Simulation summary

A surface Ni atom (bonded to 4 Si, and to Cl of the adsorbate; 0.2 Å above the adsorbate-free surface's top heavy atom) beside reacted SiMeCl3 (split into CH3Cl2Si (on Ni and Si) and Cl (on Si)) on bare NiSi(010), in the setting Pnma, whose b is the shortest axis (coverage 0.89 per nm²) was studied in RPBE ΔSCF on r2SCAN+rVV10 geometries (remark: its lab check passed, but had no case like this; the thin slab distorts; the surface is metastable, as it has a lower form; its calibration, in a metal, may not carry over; other products may be lower), where its EB(Ni 2p3/2) (EF = 0, calibrated to one experimental line) equals 852.81 eV.